Simulation summary

## In<sub>5</sub>Ga<sub>2</sub>N<sub>7</sub> (space group I-4m2, No. 119)
PET-OMat-S (machine-learned potential) results
elastic constant C44: 87.09 GPa
Poisson's ratio (Hill average): 0.289
Vickers hardness (empirical estimate): 9.600 GPa

## Ti<sub>4</sub>Co<sub>3</sub>Pd (space group R-3m, No. 166)
MACE-MPA-0 (machine-learned potential) results
elastic constant C44: 13.26 GPa
Poisson's ratio (Hill average): 0.444
longitudinal speed of sound in a polycrystal: 5.017 km/s
transverse speed of sound in a polycrystal: 1.592 km/s
elastic Debye temperature: 224.1 K

## IrNi<sub>4</sub>Zn<sub>5</sub> (space group P4/mmm, No. 123)
PET-OMat-S (machine-learned potential) results
elastic constant C44: 100.9 GPa
Poisson's ratio (Hill average): 0.375

## BaSrSn<sub>2</sub>F<sub>12</sub> (space group R-3m, No. 166)
PBEsol results
elastic constant C44: 16.84 GPa
highest zone-centre vibration of the computed cell: 573.0 cm⁻¹
median energy of the optical transitions: 12.59 eV
Poisson's ratio (Hill average): 0.350
longitudinal speed of sound in a polycrystal: 4.075 km/s
transverse speed of sound in a polycrystal: 1.958 km/s